Computed values

r2SCAN gives Al on Y's site in cubic Y2O3 in Ia-3 (on the Y site with 6 O neighbours at a mean 2.28 Å, net spin 0 μB at charge 0 and 1 μB at charge -1) (remark: the host also self-traps holes; such energies were too low in their lab check) a vertical emission energy if radiative (hole capture at charge -1) of 3.29 eV.
HSE06 predicts that H_i–O_i in baddeleyite-type hafnium dioxide (net magnetization 1 μB (q = -2), 0 μB (q = -3), metastable geometry for q = -3) (remark: one charge is never the lowest (negative U); the pair isn't bound at some charges; the host also self-traps holes; such energies were too low in their lab check) has a vertical emission energy if radiative (hole capture at charge -3) of 0.94 eV.
HISS predicts that C_i in baddeleyite (zirconium oxide) (net magnetization 0 μB (q = +4), 1 μB (q = +3), metastable geometry for q = +3) (remark: one charge is never the lowest (negative U); such values missed their lab check) has a vertical emission energy if radiative (electron capture at charge +4) of 0.75 eV and a vertical photoionization energy (electron release from charge +3) of 4.75 eV.
HSE06 predicts that Hf_Si–O_i in β-trisilicon tetranitride (net magnetization 1 μB (q = -1), 0 μB (q = -2), metastable geometry for q = -2) (remark: one charge is never the lowest (negative U); such energies were too low in their lab check) has a vertical emission energy if radiative (electron capture at charge -1) of 1.91 eV, a vertical photoionization energy (electron release from charge -2) of 4.65 eV, a vertical emission energy if radiative (hole capture at charge -2) of 1.12 eV and a vertical photoionization energy (hole release from charge -1) of 3.86 eV.
HISS predicts that Rh_Si in 3C-carborundum (μ_tot(q = +1) = 0 μB, μ_tot(q = 0) = 1 μB) (remark: such values missed their lab check) has a vertical emission energy if radiative (electron capture at charge +1) of 0.51 eV, a vertical photoionization energy (electron release from charge 0) of 1.20 eV, a vertical emission energy if radiative (hole capture at charge 0) of 1.56 eV and a vertical photoionization energy (hole release from charge +1) of 2.24 eV.
HSE06 predicts that Pd_Cd in cadmium(II) telluride (μ_tot(q = 0) = 2 μB, μ_tot(q = -1) = 1 μB) (remark: such energies were too low in their lab check) has a vertical emission energy if radiative (electron capture at charge 0) of 0.57 eV, a vertical photoionization energy (electron release from charge -1) of 0.96 eV, a vertical emission energy if radiative (hole capture at charge -1) of 0.56 eV and a vertical photoionization energy (hole release from charge 0) of 0.95 eV.
HISS gives Al_Si–Si_i in elemental silicon (μ_tot(q = +2) = 1 μB, μ_tot(q = +1) = 0 μB) (remark: it has rearranged away from the named sites; such values missed their lab check) a vertical emission energy if radiative (electron capture at charge +2) of 1.00 eV, a vertical photoionization energy (electron release from charge +1) of 1.02 eV, a vertical emission energy if radiative (hole capture at charge +1) of 0.40 eV and a vertical photoionization energy (hole release from charge +2) of 0.42 eV.
DD-r2SCAN predicts that Li on Zn's site next to Sn on In's site in InGaZnO4 in P2/m (with its cations ordered, on the In site with 6 O neighbours at a mean 2.19 Å, net spin 2 μB at charge +2 and 1 μB at charge +1) (remark: the pair isn't bound at some charges; such values missed their lab check) has a vertical emission energy if radiative (electron capture at charge +2) of 2.17 eV and a vertical photoionization energy (hole release from charge +2) of 1.92 eV.
HSE06 predicts that Ni_Ti in anatase titania (μ_tot(q = -1) = 1 μB, μ_tot(q = -2) = 2 μB) (remark: a lower electronic state was found; the host also self-traps holes; such energies were too low in their lab check) has a vertical emission energy if radiative (hole capture at charge -2) of 0.31 eV and a vertical photoionization energy (hole release from charge -1) of 2.79 eV.
HSE06 gives Cu_In in indium(III) phosphide (μ_tot(q = -1) = 1 μB, μ_tot(q = -2) = 0 μB) (remark: such energies were too low in their lab check) a vertical emission energy if radiative (electron capture at charge -1) of 0.55 eV, a vertical photoionization energy (electron release from charge -2) of 0.80 eV, a vertical emission energy if radiative (hole capture at charge -2) of 0.55 eV and a vertical photoionization energy (hole release from charge -1) of 0.80 eV.
DD-r2SCAN gives C on La's site in hexagonal La2O3 in P-3m1 (net spin 1 μB at charge -4 and 0 μB at charge -5) (remark: the same atoms are lower as another defect; an unsure charge correction; such values missed their lab check) a vertical emission energy if radiative (electron capture at charge -4) of 0.10 eV and a vertical photoionization energy (electron release from charge -5) of 2.16 eV.
DD-r2SCAN gives C_O–H_i in beta-gallia (O sublattice position coordinated by 3 Ga atoms, mean separation 1.91 Å, total spin magnetization 0 μB (charge state +3), 1 μB (charge state +2), metastable state of the +3 defect) (remark: it has rearranged away from the named sites; one charge is never the lowest (negative U); such values missed their lab check) a vertical emission energy if radiative (electron capture at charge +3) of 1.43 eV and a vertical photoionization energy (electron release from charge +2) of 4.72 eV.
DD-r2SCAN predicts that Ag_Al in aluminium nitride (μ_tot(q = -1) = 1 μB, μ_tot(q = -2) = 0 μB) (remark: such values missed their lab check) has a vertical emission energy if radiative (electron capture at charge -1) of 3.03 eV, a vertical photoionization energy (electron release from charge -2) of 4.38 eV, a vertical emission energy if radiative (hole capture at charge -2) of 2.27 eV and a vertical photoionization energy (hole release from charge -1) of 3.62 eV.
r2SCAN predicts that Cd_Ga–v_Ga in gallium(III) nitride (net magnetization 0 μB (q = 0), 1 μB (q = -1), metastable geometry for q = -1) (remark: the same atoms are lower as another defect; a lower electronic state was found; such energies were too low in their lab check) has a vertical emission energy if radiative (electron capture at charge 0) of 0.24 eV, a vertical photoionization energy (electron release from charge -1) of 1.88 eV, a vertical emission energy if radiative (hole capture at charge -1) of 0.49 eV and a vertical photoionization energy (hole release from charge 0) of 2.12 eV.
DD-r2SCAN gives N on O's site in cubic Sc2O3 in Ia-3 (net spin 2 μB at charge +3 and 1 μB at charge +2) (remark: one charge is never the lowest (negative U); such values missed their lab check) a vertical emission energy if radiative (electron capture at charge +3) of 3.62 eV, a vertical photoionization energy (electron release from charge +2) of 6.44 eV, a vertical emission energy if radiative (hole capture at charge +2) of 0.27 eV and a vertical photoionization energy (hole release from charge +3) of 3.09 eV.
HSE06 predicts that C_O–Cu_i in α-quartz silicon dioxide (μ_tot(q = +1) = 2 μB, μ_tot(q = 0) = 1 μB) (remark: the spin is unsure; such energies were too low in their lab check) has a vertical emission energy if radiative (electron capture at charge +1) of 3.30 eV, a vertical photoionization energy (electron release from charge 0) of 5.75 eV, a vertical emission energy if radiative (hole capture at charge 0) of 2.07 eV and a vertical photoionization energy (hole release from charge +1) of 4.52 eV.